Computed values

vdW-DF-cx predicts that Hf3Zr2TiAu3Cu3 (No. 35) has a mean density of states in a window of roughly ±0.4 eV centred on E_F of 0.548 states/eV per atom. r²SCAN predicts that Zr4Ta4CuAu3 (No. 107) has a mean density of states in a window of roughly ±0.4 eV centred on E_F of 0.787 states/eV per atom. v2-sregTM gives Ta2WPtSe8 (No. 156) a mean density of states in a window of roughly ±0.4 eV centred on E_F of 0.522 states/eV per atom. HSE gives Sc2ZnAl (No. 65) a mean density of states in a window of roughly ±0.4 eV centred on E_F of 0.445 states/eV per atom. GGA-PBEsol gives ZrTe (zirconium monotelluride) (No. 129) a mean density of states in a window of roughly ±0.4 eV centred on E_F of 0.531 states/eV per atom and a frequency of the highest optical mode at Γ in the computed cell of 208.3 cm⁻¹. optB86b-vdW gives ordered PtS0.6SeTe0.4 (No. 156) a mean density of states in a window of roughly ±0.4 eV centred on E_F of 0.310 states/eV per atom. WC gives BaPbIn2N2 (No. 74) a mean density of states in a window of roughly ±0.4 eV centred on E_F of 0.330 states/eV per atom. WC gives Nb5RuCN5 (No. 156) a mean density of states in a window of roughly ±0.4 eV centred on E_F of 0.539 states/eV per atom. LDA predicts that ordered HfSeTe0.5S0.5 (No. 6) has a mean density of states in a window of roughly ±0.4 eV centred on E_F of 0.150 states/eV per atom. GGA-PBEsol gives AlInSe2 (P4/mmm) a mean density of states in a window of roughly ±0.4 eV centred on E_F of 0.454 states/eV per atom, a frequency of the highest optical mode at Γ in the computed cell of 171.6 cm⁻¹ and an InSe–AlSe mixing energy (Fm-3m endmembers as reference) of 50.52 meV atom⁻¹. LDA gives Ti7MnGe4 (C2/m) (-0.8% biaxial strain in the (001) plane) a mean density of states in a window of roughly ±0.4 eV centred on E_F of 0.718 states/eV per atom. r²SCAN predicts that La3Y3Bi3Te2Se (No. 8) (under 1 GPa) has a mean density of states in a window of roughly ±0.4 eV centred on E_F of 0.459 states/eV per atom.